Relaxed structures from a DFT study of the reaction H2* → 2 H* on Si-terminated PtSi(011) (axes b < a < c) precovered with 5.1 H per nm²

They can include metastable forms and reference structures, such as a clean host or a free molecule. Learned potentials proposed many of the starting structures, and made any amorphous part.

A slab (H8Pt48Si48), relaxed in rev-vdW-DF2 with the first 48 atoms held:
104
Lattice="13.2958 0 0 -5.9615 11.8844 0 0 0 25" pbc="T T F"
Si 6.135 1.099 6
Si 12.101 1.52 6
Si 1.321 4.07 6
Si 7.286 4.491 6
Si -3.494 7.041 6
Si 2.472 7.462 6
Si 4.988 10.012 6
Si -2.342 10.433 6
Pt 3.877 0.831 6.859
Pt 8.06 2.352 6.859
Pt -0.938 3.802 6.859
Pt 3.245 5.323 6.859
Pt 7.544 6.773 6.859
Pt -1.569 8.294 6.859
Pt 2.729 9.744 6.859
Pt 6.912 11.265 6.859
Pt 10.164 0.376 7.21
Pt 1.167 1.826 7.21
Pt 5.35 3.347 7.21
Pt 9.648 4.797 7.21
Pt 0.535 6.318 7.21
Pt 4.834 7.768 7.21
Pt -4.279 9.289 7.21
Pt 0.019 10.739 7.21
Si 7.906 0.108 8.069
Si 10.422 2.658 8.069
Si 3.091 3.079 8.069
Si 5.607 5.629 8.069
Si -1.723 6.051 8.069
Si 0.793 8.601 8.069
Si 6.758 9.022 8.069
Si -4.021 11.572 8.069
Si 4.608 0.151 9.099
Si 7.124 2.701 9.099
Si -0.206 3.122 9.099
Si 2.31 5.672 9.099
Si 8.275 6.093 9.099
Si -2.505 8.643 9.099
Si 3.461 9.065 9.099
Si 5.977 11.615 9.099
Pt 0.567 0.984 9.958
Pt 4.866 2.433 9.958
Pt 9.049 3.955 9.958
Pt 0.051 5.405 9.958
Pt 4.234 6.926 9.958
Pt 8.533 8.376 9.958
Pt -0.58 9.897 9.958
Pt 3.719 11.347 9.958
Pt 6.937 0.47 10.261
Pt 11.18 1.955 10.262
Pt 2.122 3.442 10.262
Pt 6.365 4.926 10.262
Pt -2.693 6.413 10.261
Pt 1.551 7.897 10.264
Pt 5.789 9.384 10.262
Pt -3.263 10.868 10.262
Si 2.85 1.295 11.079
Si 8.935 1.642 11.079
Si -1.965 4.267 11.079
Si 4.121 4.613 11.078
Si 6.517 7.238 11.078
Si -0.693 7.583 11.079
Si 1.702 10.209 11.079
Si 7.789 10.555 11.079
Si -0.441 1.19 12.297
Si 5.503 1.624 12.297
Si 8.042 4.16 12.297
Si 0.69 4.595 12.296
Si 3.227 7.131 12.296
Si 9.171 7.567 12.296
Si -1.587 10.103 12.296
Si 4.357 10.537 12.297
Pt 5.205 8.334 13.05
Pt 10.507 0.96 13.051
Pt 1.537 2.392 13.051
Pt 5.693 3.931 13.051
Pt 10.019 5.364 13.05
Pt 0.879 6.902 13.052
Pt -3.936 9.873 13.051
Pt 0.391 11.306 13.051
Pt 3.563 0.398 13.158
Pt 7.815 1.877 13.158
Pt -1.25 3.369 13.157
Pt 3.001 4.848 13.157
Pt 7.23 6.34 13.157
Pt -1.814 7.819 13.159
Pt 2.417 9.311 13.157
Pt 6.668 10.79 13.158
Si 1.294 0.144 14.109
Si 3.792 2.704 14.109
Si 9.775 3.115 14.109
Si -1.022 5.676 14.109
Si 4.961 6.086 14.109
Si 7.461 8.647 14.109
Si 0.147 9.058 14.109
Si 2.645 11.618 14.109
H 1.005 0.289 15.571
H 4.052 2.513 15.571
H 9.485 3.263 15.57
H -0.762 5.485 15.571
H 4.673 6.231 15.571
H 7.72 8.455 15.57
H -0.146 9.204 15.57
H 2.905 11.428 15.571
